DFT results

Q: What does HSE06-D3//r2SCAN+rVV10 give for CoCp(CO)2 adsorbed on Ge(100)-(2×1), with one H on each dimer atom (not dissociated, surface concentration 0.78E14 cm-2) (remark: not checked against measurements)?
A: The adsorption energy, negative when adsorption is favourable is -0.54 eV.

Task: estimate the PBE0-D3(BJ) result for gaseous In(MeCp).
Answer: μ 0.76 D, highest occupied molecular orbital eigenvalue, ε$_{HOMO}$ -6.30 eV, calculated HOMO-LUMO energy gap 5.63 eV, zero-point vibrational correction 290.0 kJ/mol, standard absolute molar entropy, 298 K 359 J/(mol K) and strongest IR band position (harmonic) 785 cm⁻¹

Task: estimate the LAK on r2SCAN geometries result for an O atom (bonded to 2 In, 1 Ga and 1 Zn at 1.90 to 2.31 Å) in a-In–Ga–Zn–O with cation ratio In:Ga:Zn = 4:2:3 (defect-free quenched configuration #5) (remark: such values missed their lab check; a learned potential made the glass).
Answer: C_Q (e²qQ/h) of ¹⁷O 1.63 MHz

Task: estimate the LAK result for orthorhombic GaPdLu (Pnma, orthorhombic) (r2SCAN-optimized geometry with lattice parameters b < a < c).
Answer: ballistic-limit conductance per cross-sectional area, current crossing the (111) plane 0.570 ×10¹⁵ S/m²

Q: What does B3LYP-D4/C-PCM give for the third transition state in the aqueous cleavage of the Si-O bond of Si(OSiH3)F2-OSiH3 (a cluster model of SiO2) by HF with HCl (3 further explicit waters, etchant at 1 mol/L, its parts already together, associative path; at this point: Si-O breaks)?
A: The Si-O bond distance (bond to the leaving group) is 2.241 Å and the magnitude of the imaginary vibrational frequency is 155 cm⁻¹.

Task: estimate the r2SCAN on r2SCAN+rVV10 geometries result for a C atom (bonded to 2 H, O and C; one of 4 alike) of intact adsorbed Si(OEt)4 on bare (0001)-oriented ruthenium surface (adsorption density 0.99 nm⁻²).
Answer: ground-state q$_{Bader}$(C) 0.40 e and peak-to-peak variation of the initial-state carbon 1s shift among like atoms 0.47 eV

Q: What does harmonic transition-state theory on RPBE//rev-vdW-DF2 give for the reaction cyclo[CH(CH$_{2}$CH$_{3}$)CH$_{2}$CH$_{2}$CH$_{2}$CH$_{2}$]* → cyclo[C(CH$_{2}$CH$_{3}$)CH$_{2}$CH$_{2}$CH$_{2}$CH$_{2}$]* + H* on Al-terminated RuAl(100)?
A: The log10(k$_{rev}$/s⁻¹) at 300 °C, per site at unit coverages is 0.0 and the common logarithm of the reaction probability per molecule striking the surface from the gas at 300 °C is -22.6.

Q: What does r2SCAN+rVV10 give for the etch step *RhF + *F → RhF2(g) (the Rh is an adatom, and takes F from the terrace) on Rh(111) with 1.0×10¹⁴ cm⁻² F adsorbed on the terrace (cell area 0.99 nm²) (remark: r2SCAN+rVV10's magnetism here may be an artefact)?
A: The ZPE(TS) − ZPE(IS) is -0.01 eV.

Q: What does LAK + Boltzmann transport with a constant mean free path give for orthorhombic RhTaP (Pnma, orthorhombic) (r2SCAN-optimized geometry with lattice parameters b < a < c) (remark: the same calculation in r2SCAN missed its lab check)?
A: The 295 K Hall concentration (unsigned, from the mean Hall coefficient) is 2.01 ×10²² cm⁻³ and the Hall mobility per nm of mean free path at 295 K is 1.96 cm²/Vs.

Task: estimate the DLPNO-CCSD(T)/CBS//B3LYP-D4 plus ωB97M-V/SMD solvation result for the aqueous-phase reaction of OH⁻ with SiH(SiH$_{3}$)(OH)-SiH$_{3}$ (Si cluster model) that breaks the Si-Si bond (explicit solvation by 3 further H2O, 1 mol dm⁻³ etchant, by an associative mechanism) (remark: this method missed its lab check).
Answer: Gibbs free energy of the reactant complex relative to the separated reactants at 25 °C -17.6 kJ/mol, free energy of the Si–O bond-forming transition state TS1 relative to the isolated reactants at 25 °C 40.8 kJ/mol, Gibbs energy change from the separated reactants to the first intermediate (adduct) at 25 °C 19.2 kJ/mol, Gibbs free energy of TS2 (Si–Si bond cleavage) relative to the separated reactants at 25 °C 20.7 kJ/mol, relative free energy of the bond-cleaved second intermediate bearing a new group on its center (25 °C, sum of isolated reactants set to zero) 1.0 kJ/mol and ΔG(TS3, H transfer) vs. separated reactants at 25 °C 6.4 kJ/mol

Task: estimate the HSE06 result for an indium vacancy in bixbyite In$_{2}$O$_{3}$ (charge +1, spin 1, on the In site with 6 O at a mean 2.19 Å, about C1 symmetry, nucleus: In with 6 O at 2.11 to 2.23 Å, 2.18 Å from the atom with the most spin) (remark: a lower, rearranged state exists; the state is in doubt; the isotropic part lacks core polarization).
Answer: smallest-magnitude principal value of the ¹¹⁵In hyperfine tensor -40.8 MHz, A(¹¹⁵In) principal value (second largest in magnitude) -41.9 MHz and ¹¹⁵In hyperfine A-tensor eigenvalue with the largest absolute value -44.2 MHz

Q: What does HSE06 on r2SCAN+rVV10 geometries give for gadolinium-doped ZrO$_{2}$, antipolar orthorhombic phase (Pbca), 6.25% of cation sites doped, 1.56% of oxygen sites vacant as compensation (lattice-matched to the polar phase's (111) plane under 0% biaxial strain, own minimum-energy orientation, cation disorder from a single Zr$_{30}$Gd$_{2}$O$_{63}$ SQS) (remark: not checked against measurements; 4f levels left out)?
A: The top of the occupied states relative to that of the polar orthorhombic Pca2_1 film, anion-aligned is -0.11 eV and the lowest unoccupied level relative to that of the polar Pca21 film, aligned at the anions is -0.21 eV.

Task: estimate the B2GP-PLYP-D3(BJ)//ωB97X-D3(BJ) result for the gas-phase dissociative ionization e⁻ + BH2(SiMe3) → BH(SiMe3) + H⁺ + 2 e⁻ (remark: not checked against measurements).
Answer: thermochemical onset at 0 K 17.78 eV

Task: estimate the r2SCAN result for ScAg2 (I4/mmm).
Answer: lattice parameter a 3.533 Å and c 8.917 Å
In experiments on it, a = 3.519, c = 8.992 Å (MoSi2 type).

Q: What does ωB97M-V//ωB97X-D3(BJ) give for an intermediate in the gas-phase protonolysis reaction PtCl₂(CO)₂ + CH₃OH → Pt(CH₃O)Cl(CO)₂ + HCl (2S + 1 = 1, sole reacting bonds: old H-O, new Pt-O) (remark: not checked against measurements)?
A: The relative enthalpy ΔH at 298 K (isolated reactants taken as zero) is 70.8 kJ/mol.

Task: estimate the HSE06 on r2SCAN geometries result for an In atom (neighbours O at 2.17, 2.17, 2.19, 2.24, 2.28 and 2.31 Å; nearest metal Ga at 3.14 Å; 3.12 Å from the defect) at interstitial H (charge +1; as a hydroxyl; nearest metals Ga at 2.3 Å, In at 2.5 Å, In at 2.8 Å, In at 3.1 Å and Zn at 3.2 Å) in InGaZnO$_{4}$ (amorphous, quench rate = 3 K/ps) (remark: such values missed their lab check, which had only other elements; a learned potential made the glass).
Answer: C_Q (e²qQ/h) of ¹¹⁵In 155 MHz and quadrupolar asymmetry parameter η$_{Q}$ 0.82